Computed values

Task: estimate the r2SCAN result for grain boundary diffusion of S along the Σ5 (310)[001] symmetric tilt grain boundary in fcc Au (remark: this method missed its lab check).
Answer: segregation energy from the Au lattice interior, most stable bulk site as reference (negative = stable segregation) -0.80 eV

Q: What does LC-ωPBE-D3(BJ)/SMD//B3LYP-D4 give for Si(CH3)(OH)2–OSiH3 + H3PO4 (aqueous Si–O cleavage, low-k organosilicate cluster model) (6 additional explicit H₂O, etchant at 1 mol L⁻¹, associative reaction path) (remark: this method missed its lab check; a structure keeps a stray imaginary mode)?
A: The G_rel of the intermediate (adduct, 25 °C, separated reactants as reference) is 68.0 kJ/mol.

Task: estimate the transition-state theory with Eckart tunneling on ωB97M-V//ωB97X-D3(BJ) result for the gas-phase ligand exchange Hf(C2H5)Cl3 + Zn(C2H5)2 → Hf(C2H5)2Cl2 + Zn(C2H5)Cl (remark: not checked against measurements; a lower saddle may exist; part of the path wasn't followed, so the barrier may be higher; overstated, as the saddle lies below the reactants).
Answer: decadic logarithm of the reaction rate constant in cm³ per molecule per second at 100 °C in the high-pressure limit -16.3, decadic logarithm of the reaction rate constant in cm³ per molecule per second at 200 °C in the high-pressure limit -16.3, decadic logarithm of the reaction rate constant in cm³ per molecule per second at 300 °C in the high-pressure limit -16.2 and decadic logarithm of the reaction rate constant in cm³ per molecule per second at 400 °C in the high-pressure limit -16.2

Q: What does PBEsol on HSE06 geometries give for C on O's site next to Li on Ga's site in β-Ga2O3 (space group C2/m) (charge +1, spin 1/2, on the Ga site with 6 O at a mean 2.00 Å and the O site with 4 Ga at a mean 2.01 Å, about Cs symmetry, nucleus: Ga with 3 O at 1.83 to 1.84 Å and 1 C at 2.01 Å, 2.01 Å from the atom with the most spin) (remark: this charge is never the stable one)?
A: The e²qQ/h for ⁶⁹Ga is -21.8 MHz and the spin density integrated over the atom's Voronoi cell is 0.044 electrons.

Task: estimate the PW6B95-D3(BJ)//ωB97X-D3(BJ) result for the gas-phase addition reaction of OsO4 with H2S giving OsO3(OH)(SH) (remark: not checked against measurements).
Answer: 298 K reaction enthalpy 46.0 kJ/mol

Task: estimate the HSE06 result for boron at a substitutional site next to boron at a substitutional site in carbon (space group Fd-3m) (charge -1, spin 1/2, about D3d symmetry, nucleus: C with 4 C at 1.53 to 1.55 Å, 2.54 Å from the atom with the most spin, mean of 12 alike).
Answer: A_iso(¹³C) -0.07 MHz, ¹³C anisotropic hyperfine parameter b (A∥ = a + 2b) 0.60 MHz, spin density integrated over the atom's Voronoi cell 0.002 electrons and site-projected net spin of p character (PAW sphere) 0.002 electrons

Q: What does r²SCAN+rVV10 give for the reaction Zn-O + HCl → Zn-Cl + H-O of one molecule with one Zn-O bond in vitreous InGaZnO4 (at one 1.97 Å bond picked for a low product, with the attacked Zn bonded to 4 O, and the leaving O to 2 Zn and 2 In at angles of 84°, 113° and 166° to the bond, in the product) (remark: a learned potential made the glass; other bonds change too; the molecule falls apart with no barrier; the attacked bond doesn't fully break)?
A: The Bader charge on the attacked Zn atom is 1.30 e, the QTAIM charge of the leaving O atom is -1.31 e, the Bader charge of the chlorine from the molecule is -0.70 e and the q_Bader(transferred H) is 0.63 e.

Q: What does ωB97M-V//ωB97X-D3(BJ) give for the gas-phase dissociative ionization e⁻ + BMe2(NMe2) → BMe2 + NMe2⁺ (rearranged) + 2 e⁻ (remark: not checked against measurements)?
A: The thermochemical threshold at 0 K is 11.07 eV.